Simulation summary

orthorhombic BIT (Aea2) / r²SCAN, on the structure from HSE06 / ε∞ (r2SCAN): 6.08